Task: estimate the RPBE//rev-vdW-DF2 result for the reaction Ru(Cp)* + H* → Ru* + CpH* on Al/Ru-terminated RuAl(110) (remark: this method puts whole depositions too far uphill).
Answer: reaction energy with each species adsorbed separately 1.56 eV